Calculated properties

NiAs-type NbS (P63/mmc), -1.5% biaxial strain in the (10-10) plane
functional: DFT-LDA
minimum optical phonon frequency ω_min at the Γ point (imaginary modes negative): 156.5 cm⁻¹

BaO (#216)
functional: r2SCAN meta-GGA
directionally averaged lattice thermal conductivity κ_L at 300 K: 13.89 W/(m·K)
Tr(κ_L)/3 at 300 K with zero isotopic mass variance: 13.99 W/(m·K)
measured: BaO (Fm-3m): thermal conductivity 3 W/(m K) (ceramic, 298 K)